Calculated properties

With r2SCAN, we obtain for BaCaPt10 [Pmmm] a density of states at the Fermi energy including spin-orbit interaction of 0.53 per eV per atom. With r2SCAN, we obtain for tetragonal Zr12AuIn3 [P4/mmm] a density of states at the Fermi energy including spin-orbit interaction of 0.91 per eV per atom. Calculations on La3Ir4Zn7 [C2/m] with r2SCAN yield a density of states at the Fermi energy including spin-orbit interaction of 0.43 per eV per atom and a cohesive energy per atom with spin-orbit coupling (SOC) of 3.89 eV per atom. With r2SCAN, we obtain for Ti5Fe4Au [P4/mmm] a density of states at the Fermi energy including spin-orbit interaction of 0.68 per eV per atom. Calculations on CaScAu4Zn2 [R-3m] with r2SCAN yield a density of states at the Fermi energy including spin-orbit interaction of 0.43 per eV per atom. Calculations on monoclinic V2RuPt2 [C2/m] with r2SCAN yield a density of states at the Fermi energy including spin-orbit interaction of 0.72 per eV per atom and a cohesive energy per atom with spin-orbit coupling (SOC) of 5.58 eV per atom. With r2SCAN, we obtain for orthorhombic Mg2Ag7Sn2Bi [Cmmm] a density of states at the Fermi energy including spin-orbit interaction of 0.34 per eV per atom. With r2SCAN, we obtain for Li3Au3Zn2 [Immm] a density of states at the Fermi energy including spin-orbit interaction of 0.22 per eV per atom. Calculations on tetragonal LaHfRh2 [P4/mmm] with r2SCAN yield a density of states at the Fermi energy including spin-orbit interaction of 0.82 per eV per atom and a cohesive energy per atom with spin-orbit coupling (SOC) of 5.89 eV per atom. Calculations on VCoSb [F-43m] with r2SCAN yield a density of states at the Fermi energy including spin-orbit interaction of 0.96 per eV per atom. Calculations on hexagonal CuTaS2 [P6_3/mmc] with r2SCAN yield a density of states at the Fermi energy including spin-orbit interaction of 0.05 per eV per atom and a cohesive energy per atom with spin-orbit coupling (SOC) of 5.18 eV per atom. Calculations on trigonal VW2Se4S2 [P3m1] with r²SCAN+rVV10 yield a density of states at the Fermi energy including spin-orbit interaction of 0.14 per eV per atom.